crystal	symmetry	system	functional	remark	result
cubic boron arsenide	-	arsenic–silicon defect pair (As_B–Si_B)	HSE06 hybrid DFT	-	binding energy Eb for EF at the VBM (energy released on pairing) -0.90 eV; binding energy Eb for EF at midgap (energy released on pairing) -0.42 eV; binding energy Eb for EF at the CBM (energy released on pairing) 0.60 eV; binding energy Eb for neutral pair from neutral constituents (energy released on pairing) 0.36 eV
CaAl2Se2S2(001) slab	Cccm	terminated by half a plane of Ca over Se	r2SCAN meta-GGA	-	outward displacement of the outermost Ca atoms relative to the slab centre -0.74 Å
Zn2Sn2As3N	C2	Li on Zn's site	r²SCAN with HSE06 band edges	-	acceptor ionization energy (0/-) 0.01 eV; (0/-) level's depth below the conduction band minimum 0.27 eV
YWN3	P21/m	N vacancy, site 2e at 0.56 0.25 0.66, in equilibrium with the phases into which the crystal would decompose	r²SCAN with HSE06 band edges	further charges may be stable	formation energy with the Fermi level at midgap 0.60 eV
NbSe2Cl2	P-1	hydrogen interstitial (H_i), in the growth that favours it most	r²SCAN+rVV10 with HSE06 band edges	-	formation energy with the Fermi level at midgap 1.46 eV
beryllium diphosphide (BeP2)	C2/c	(110) face, terminated by 2 P over BeP	r2SCAN meta-GGA	-	energy of occupied surface states above the valence band maximum 0.19 eV; mean in-plane tensile surface stress 0.2 N/m
bcc tantalum	-	dilute W solute	r2SCAN meta-GGA	it replaces Ta	heat of solution with respect to the pure elemental solute -0.23 eV; enthalpy of solution at saturation 0.02 eV; volume change of the host lattice -2.5 Å³ per solute atom; strongest solute–vacancy binding energy among neighboring sites 0.04 eV
chalcopyrite AgInSe2	I-42d	(101) surface, ending in Ag over Se and Ag and, on the other side, ending in Se over In, Se and In	r²SCAN+rVV10	-	average surface energy 0.46 J/m^2; directionally averaged mean tensile surface stress f 0.2 N/m